## amorphous Ni60Nb40 with one Ni atom replaced by Re, mean over sites
DFT-r2SCAN results
remark: this method missed its lab check; a learned potential made the glass; only 2 sites gave a value; sites were chosen for an easy hop of the host's atom
activation energy of the vacancy hop relative to that of Ni itself (difference in barriers minus vacancy binding): -0.12 eV

## Pt on Ni's site in amorphous Ni50Zr50, mean over sites
DFT-r2SCAN results
remark: this method missed its lab check; a learned potential made the glass; only 2 sites gave a value; sites were chosen for an easy hop of the host's atom
activation energy of the vacancy hop relative to that of Ni itself (difference in barriers minus vacancy binding): -0.18 eV